{"compound": "P-3m1 Ag2F(10-10) on Pnma CuSbS2(001)", "method": "r2SCAN+rVV10", "remark": "this method failed a lab check: work of separation", "work of separation [J/m²]": 0.86}
{"compound": "tetragonal ZrO2(101)/hexagonal MoS2(0001)", "method": "r2SCAN+rVV10", "work of separation [J/m²]": 0.35, "shortest distance across [Å]": 2.92, "interface dipole [eV]": -0.01}